Calculated properties

According to DFT-PBEsol, B2PAs [I-42d] (uniaxial [110] strain of -3%) has a strain energy Es of 12.77 meV per atom and a tension-positive uniaxial stress of -11.16 GPa.

According to r²SCAN+SOC, beta-HfMo2O8 [C2/c] (+3% uniaxial strain along [100]) has a strain energy Es of 3.536 meV per atom and a tension-positive uniaxial stress of 3.011 GPa.